Compound & Symmetry & System & Functional & Remark & Length of the most stretched K–O bond at 0% tensile strain [Å] \\
\hline
KTO & Pm$\bar{3}$m & cubic perovskite phase, loaded in tension along [110] under uniaxial-stress conditions & r2SCAN meta-GGA & run without spin, though a magnetic state lies lower at the highest stress & 2.822 \\